KBi (P2₁/c) / HSE06 / computed band-gap energy: 0.83 eV
Ba2NCl (R-3m) / r²SCAN+rVV10 / computed band-gap energy: 1.17 eV
IrTe (P6₃/mmc), no spin / r²SCAN+rVV10 / theoretical density: 13.22 g cm⁻³ / cohesive energy (E_coh): 4.92 eV per atom / total DOS at the Fermi energy: 0.451 per eV per atom
Na2Zn3SnAs4 (Cm) / r2SCAN / magnetic moment per atom: 0.00 μB/atom
LiBa₄O₃ (R3̄m) / r2SCAN / magnetic moment per atom: 0.00 μB/atom
Sc₂NCl₂ (P3̄m1) / r2SCAN / r2SCAN square-wire resistivity ρ (w = 8 nm, T = 300 K): 38.0 μΩ cm
LaGaO₃ (Pm3̄m) / a calculation of effective masses (r²SCAN on HSE06's structure, without spin-orbit coupling) / effective hole mass mh* along the direction of smallest mass: 1.55 m_e / hole effective mass in the heaviest direction: 1.55 m_e / vertical energy spacing from the valence band edge to the next band below: 0.00 eV / closest approach in energy of the next band to the lowest conduction band in the vicinity of the CBM: 0.00 eV / smallest energy separation to the next band among states near the valence band maximum: 0.00 eV
Hg2AlSBr2 (P-1) / the Bethe-Salpeter equation (on r²SCAN's bands) / Bethe-Salpeter binding energy Eb of the first singlet exciton: 0.315 eV / E(first bright exciton) − E(S1): 0.000 meV / offset above S1 of the lowest singlet exciton that is not optically dark: 0.000 meV / exciton singlet–triplet splitting: 486.1 meV